{"compound": "amorphous InGaZnO4 with a low mass density of 5.53 g cm⁻³", "system": "O atom (neighbours Ga at 1.90 Å (which has 4 O), Zn at 1.96 Å (5 O), In at 2.07 Å (4 O); 2.66 Å from the defect) at an O vacancy (charge 0; the missing O was bonded to 4 In; nearest metals In at 2.0 Å, In at 2.1 Å, In at 2.5 Å, In at 2.5 Å and Ga at 3.5 Å)", "method": "r²SCAN ΔSCF", "remark": "not checked against measurements; a learned potential made the glass", "O 1s chemical shift in binding energy, referenced to the average of all O sites in the defect-free film [eV]": 0.28}